Simulation summary

Crystal & Functional & Length of the reacting Mo–Br bond in the first reactant [Å] & Mayer's bond order for the reacting molybdenum-bromine bond in the first-listed reactant & Hirshfeld partial charge on the Mo atom of the first reactant [e] & Ga–C bond length (reacting bond, second reactant) [Å] & Mayer bond order of the reacting Ga-C bond in the second reactant & net atomic charge of Ga in the second reactant from Hirshfeld analysis [e] \\
\hline
exchange reaction MoO$_{2}$Br$_{2}$(g) + Ga(CH$_{3}$)$_{3}$(g) → MoO$_{2}$(CH$_{3}$)Br(g) + Ga(CH$_{3}$)$_{2}$Br(g) & ωB97X-D3(BJ) & 2.38 & 1.03 & 0.83 & 1.97 & 1.03 & 0.52 \\